Calculated properties

Sb in Ag at 228 °C | PBEsol barriers and modes in the five-frequency model | base-10 logarithm of the solute diffusivity D in cm²/s -17.70